First-principles data

According to HSE06 on r²SCAN geometries, an O atom (bonded to 2 Ga and 1 Zn; 3.01 Å from the defect) at an O vacancy (charge 0; the missing O was bonded to 1 Ga and 3 Zn; nearest metals Zn at 1.4 Å, Ga at 1.6 Å, Zn at 2.0 Å, Zn at 2.0 Å and Ga at 3.1 Å) in amorphous InGaZnO_x (In/Ga/Zn molar ratio 1/3/2) (remark: such values missed their lab check; a learned potential made the glass) has a ¹⁷O quadrupole coupling constant (C_Q) of 5.59 MHz.
According to HSE06 on r²SCAN geometries, an O atom (bonded to 1 In, 1 Ga and 2 Zn; to 1 In, 1 Ga and 1 Zn without the defect; 3.69 Å from the defect) at interstitial H (charge -1; as a hydroxyl; nearest metals Ga at 2.3 Å, In at 2.4 Å, In at 2.6 Å, Zn at 2.7 Å and In at 2.9 Å) in amorphous InGaZnO_x (In/Ga/Zn molar ratio 2/1/2) (remark: such values missed their lab check; a learned potential made the glass; metals trap two of the electrons, and in HSE06 such forms are almost never as stable as charge +1) has a ¹⁷O quadrupole coupling constant (C_Q) of 2.56 MHz.
At the transition-state theory on r²SCAN+rVV10 level, the reaction O-H* + AlMe2(OiPr) → O-AlMe2* + iPrOH (first ligand exchange) on hydroxylated α-Al2O3(0001), with 15.3 bridging OH per nm² (lateral cell size 1.37 nm²) (remark: this method missed its lab check on barriers; the products lie above the transition state) shows a log10 of the first-order rate constant in s⁻¹ for barrier crossing from the adsorbed state at 100 °C of 5.9, a log10 of the first-order rate constant in s⁻¹ for barrier crossing from the adsorbed state at 200 °C of 7.3, a log10 of the first-order rate constant in s⁻¹ for barrier crossing from the adsorbed state at 300 °C of 8.3 and a log10 of the first-order rate constant in s⁻¹ for barrier crossing from the adsorbed state at 400 °C of 8.9.
According to PBEsol ΔSCF on r²SCAN+rVV10 geometries, a C atom (bonded to O and 2 C, and to Ru of the surface; one of 2 alike) of intact adsorbed acetylacetone (enol) on bare (0001)-oriented ruthenium surface (surface coverage 0.99 nm⁻²) (remark: not checked against measurements) has a core-level C 1s binding-energy shift (relative to C bonded to O and 2 C in gaseous Hacac, 1.31, 1.38 and 1.49 Å from its heavy neighbours, after adding the adsorbate-free surface's work function) of -1.58 eV.
According to ωB97M-V//PBE0-D3(BJ), the gas-phase reaction VCl3(OiPr) → VCl3 + OiPr (remark: not checked against measurements; unsure, as CCSD(T) disagrees) has a bond dissociation enthalpy, ΔH_298 of 308.9 kJ/mol, a Gibbs free energy of reaction at 298 K and 1 bar of 255 kJ/mol, a Gibbs free energy of reaction at 500 K and 1 bar of 216 kJ/mol and a Gibbs free energy of reaction at 700 K and 1 bar of 177 kJ/mol.
According to PBEsol, a (401) slab of iridium in Fm3̄m, cubic (off-cut from (100), not reconstructed) (remark: not checked against measurements) has an E_vac − E_F of 5.3 eV. As measured, Ir (phase not stated) has a work function of 5.4 eV (Richardson work function, thermionic emission).
At the HSE06 on r²SCAN geometries level, a Ga atom (bonded to 5 O at 1.85 to 2.03 Å) (the lower in coupling of 2 such) in a-InGaZnO₄ obtained at a quenching rate of 270 K ps⁻¹ (defect-free, melt-quenched sample 3) (remark: such values missed their lab check; a learned potential made the glass) shows a C_Q(⁷¹Ga) of -19.0 MHz.
According to r²SCAN-D4//ωB97X-D3(BJ), the gas-phase reaction Si(OCH3)3(CH2CH2CH3) + SiH3NHSiH3 → Si(OCH3)2(N(SiH3)2)(CH2CH2CH3) + CH3OH (second reactant: a molecular model of an imide bridge; surface modeled: silicon nitride) (remark: not checked against measurements) has an enthalpy of the singlet transition state relative to the separated reactants at 298 K of 119.0 kJ/mol.
According to B3LYP-D4/C-PCM, transition state 1 of the aqueous Si(NH₂)₂F-NH₂ + HF reaction (Si-N cleavage, silicon nitride cluster model) (3 further explicit waters, etchant at 1 mol/L, associative path; at this point: Si-F forms) has a length of the Si–N bond to the leaving group of 1.682 Å, an imaginary-mode frequency ν_i (magnitude) of 106 cm⁻¹, an incipient Si–F bond length of 2.765 Å and a forming bond–leaving group bond angle of 77 deg.
According to r²SCAN on r²SCAN+rVV10 geometries, an O atom (bonded to C, and to In of the surface) of intact adsorbed acetic acid on InP(110) (clean surface) (surface coverage 0.68 nm⁻²) (remark: less sure, as electrons probably drifted into a level that the hole pulls down) has a final-state partial charge on O from Bader analysis, including the charge of the core hole of -0.74 e and a Bader electron gain ΔN of the adsorbate in response to core ionization (overestimates the transferred charge) of 0.22.
According to optB88-vdW//rev-vdW-DF2, CH₃O on Mo(110) at an initial Cp coverage of 2.3 nm⁻² (lateral cell area: 1.75 nm²) (remark: the same calculation in rev-vdW-DF2 missed its lab check on clean surfaces) has a formation energy (gas-phase references: CH₄, H₂O, H₂) of -0.52 eV.
At the HSE06 on r²SCAN+rVV10 geometries level, N:Hf₀.₅Zr₀.₅O₂ (antipolar Pbca, N on 3.12% of anion sites, compensating V_O on 1.56% of O sites) (fully relaxed, single Hf₁₆Zr₁₆O₆₁N₂ SQS) (remark: not checked against measurements) shows a highest occupied electronic level measured from that of the polar Pca2_1 structure, with energies lined up at the anions of 0.03 eV and a conduction-band offset relative to the polar Pca21 phase (anion-aligned) of 0.03 eV.
At the scalar-relativistic r²SCAN level, an isolated pair of neutral Re and Au atoms (lowest electronic state found, classical scattering by the repulsive part of the potential, Au striking Re at rest, by laboratory energy) (remark: not checked against measurements) shows a nuclear stopping cross section per target atom at a projectile energy of 206 eV of 568 eV Å², a nuclear stopping cross section per target atom at a projectile energy of 617 eV of 1140 eV Å², a nuclear stopping cross section per target atom at a projectile energy of 2058 eV of 2300 eV Å² and a nuclear stopping cross section per target atom at a projectile energy of 6173 eV of 4070 eV Å².
At the PBE0-D3(BJ)/SMD//B3LYP-D4 level, water-induced Ge–Si bond scission in aqueous Ge(GeH₃)(SiH₃)(OH)-SiH₃ (a molecular model of SiGe) (3 additional explicit water molecules, pure water, direct pathway without an adduct) (remark: this method missed its lab check; ωB97M-V's barriers for Ge and SiGe are far above those from measured etch rates) shows an effective activation Gibbs energy at 25 °C (maximum rise above the lowest preceding minimum, reactants included) of 161.6 kJ/mol and a decadic logarithm of the Eyring–Polanyi rate per bond in s⁻¹ at 25 °C in neat water of -15.5.
At the r²SCAN+rVV10 level, Si on the Hf sublattice paired with a missing O atom at the 180° ferroelectric domain wall on (010) in polar orthorhombic (Pca2₁) HfO₂ (tetragonal distortion in antiphase across a Pbca-like boundary, polar layers not offset, net charge 0, pair at nonpolar parent coordinates (0, 0, 0) and (0.25, -0.25, -0.25), O site of coordination number 3, 53 Å² of boundary per pair, boundary motion with O traversing the cation plane) (remark: not checked against measurements) shows a domain-wall motion barrier without the defect, for the same wall area of 0.826 eV.
At the HSE06 ΔSCF on r²SCAN geometries level, the metal atom (of those within 4 Å) whose 1s level changes most at interstitial H (charge +1) in amorphous In-Ga-Zn oxide (In:Ga:Zn = 4:2:3) (remark: not checked against measurements; a learned potential made the glass; without the cell's charged background, about 0.2 eV higher per unit of positive charge; some sites aren't minima in HSE06; some sites include a lasting rearrangement of the glass) shows an avg. ΔBE(In 3d) (9 In sites, vs. mean In BE of the defect-free film) of 0.16 eV, an In 3d CLS (min. of 9 In sites, site BE minus average In BE in the defect-free film) of -0.43 eV, a maximum ΔE_B(In 3d) over 9 In-occupied sites, referenced to the mean for In in the defect-free film of 0.42 eV, an In 3d core-level shift (CLS) averaged over the 5 sites with 5 O as bonded neighbours and referenced to the mean In binding energy in the defect-free film of 0.16 eV and an In 3d core-level shift (CLS) averaged over the 3 sites with 6 O as bonded neighbours and referenced to the mean In binding energy in the defect-free film of 0.07 eV.